When CsAg2Bi (Pmmn) is calculated with PET-MAD-S 1.6 (machine-learned potential), the mean atomic volume is 34.8 Å³/atom.